amorphous form of InGaZnO4, O atom (bonded to 2 Ga and 1 Zn; to 2 Ga and 2 Zn without the defect; 3.64 Å from the defect) at interstitial H (charge +1; as a hydroxyl; nearest metals Ga at 2.4 Å, Zn at 2.4 Å, Zn at 2.5 Å, Zn at 2.8 Å and Ga at 2.9 Å)
functional: LAK on r2SCAN geometries
remark: such values missed their lab check; a learned potential made the glass
¹⁷O quadrupole coupling constant (C_Q): 4.64 MHz

non-crystalline In–Ga–Zn oxide with [In]:[Ga]:[Zn] = 1:1:4, O atom (bonded to 1 In and 2 Zn; 2.06 Å from the defect) at an O vacancy holding two H (charge +2; as one H on metal and a hydroxyl; the missing O was bonded to 1 Ga and 2 Zn; nearest metals Ga at 1.8 Å, Zn at 1.9 Å, Zn at 2.9 Å, Ga at 3.3 Å and Zn at 3.4 Å)
functional: LAK on r2SCAN geometries
remark: such values missed their lab check; a learned potential made the glass
¹⁷O quadrupole coupling constant (C_Q): -3.15 MHz

non-crystalline In–Ga–Zn oxide with [In]:[Ga]:[Zn] = 4:1:1, O atom (bonded to 2 In and 1 Ga at 1.84 to 2.17 Å), defect-free, melt-quenched sample 2
functional: HSE06 on r2SCAN geometries
remark: such values missed their lab check; a learned potential made the glass
¹⁷O quadrupole coupling constant (C_Q): -4.13 MHz

non-crystalline In–Ga–Zn oxide with [In]:[Ga]:[Zn] = 4:2:3, O atom (bonded to 2 In and 1 Zn at 1.89 to 2.05 Å) (the lower in coupling of 2 such), defect-free, melt-quenched sample 3
functional: HSE06 on r2SCAN geometries
remark: such values missed their lab check; a learned potential made the glass
¹⁷O quadrupole coupling constant (C_Q): -5.61 MHz